Computed values

Formula; Space group; System; Functional; Remark; Total energy with respect to the P1-ordered phase [meV/atom]
GaAlAs2; #8; R3m order; DFT (PBEsol); doubtful: it includes the strain energy of another functional's geometry; -0.619
InGaSb2; #8; R3m order; DFT (r2SCAN); -; 9.511